amorphous GeSe, one He atom, at one cell's bottleneck, centred 2.15 Å from the nearest atom of the undisturbed glass, closest contact He to Se 2.60 Å / rev-vdW-DF2 on r2SCAN+rVV10 geometries (remark: not checked against measurements; a learned potential made the glass) / barrier to permeation (highest point of the easiest path through the glass, relative to the free gas): 0.66 eV / barrier to diffusion (highest point of the easiest path through the glass, relative to the lowest site): 0.68 eV
amorphous SiO2 with one OH group to six Si (modelled as Si36O75H6), one Cl2 molecule, at one cell's bottleneck, in a ring of 8 Si and 8 O atoms, centred 0.69 Å from the nearest atom of the undisturbed glass, closest contact Cl to H 2.17 Å / PBE0-D3(BJ) on r2SCAN+rVV10 geometries (remark: not checked against measurements; the glass is a bond-switching model; a lower path may be missing) / barrier to permeation (highest point of the easiest path through the glass, relative to the free gas): 2.29 eV / barrier to diffusion (highest point of the easiest path through the glass, relative to the lowest site): 2.79 eV